DFT results

DFT-PBEsol run on Nd2O6TiZn in P4/mmm, pressurized to 15 GPa finished: change in volume = -6.638 %
DFT-PBEsol run on Ga2NP in P3m1, pressurized to 2.5 GPa finished: change in volume = -2.138 %
DFT-PBEsol run on N2OZr2 in I4/mmm, pressurized to 1.5 GPa finished: change in volume = -0.948 %
DFT-r2SCAN run on Ru2CoNi2Si10 in R3m, at 12 GPa finished: change in volume = -5.594 %
DFT-r2SCAN run on LuNbO4 in P-4m2, at 10 GPa finished: change in volume = -4.648 %
DFT-r2SCAN run on GeNi4Sn in P-6m2, pressurized to 7.5 GPa finished: change in volume = -3.780 %
DFT-PBE run on GeSi6Sn in P-42m, pressurized to 1.5 GPa finished: change in volume = -1.891 %
rev-vdW-DF2 run on C2GeSi in P-6m2, pressurized to 8 GPa finished: change in volume = -15.06 %
DFT (LDA) run on PbMgS2 in R3m, at 4 GPa finished: change in volume = -7.635 %
PBE+D3(BJ) run on As3B2In in P-6m2, pressurized to 1 GPa finished: change in volume = -2.099 %
PBE+D3(BJ) run on CuO (cupric oxide) in P6_3/mmc, pressurized to 2 GPa finished: change in volume = -4.511 %
DFT-PBE run on TaRuN2 in P-6, at 1.5 GPa finished: change in volume = -0.506 %
PBE+D3(BJ) run on NbS2Se2Sn in P3m1, pressurized to 8 GPa finished: change in volume = -11.07 %
DFT-PBE run on AsBrMg2 in R3m, pressurized to 2 GPa finished: change in volume = -7.717 %
DFT-PBEsol run on LaYO3 (lanthanum yttrium oxide) in P3m1, pressurized to 7.5 GPa finished: change in volume = -5.122 %
DFT-PBE run on O6Sn2TiZr in P4mm, pressurized to 4 GPa finished: change in volume = -5.463 %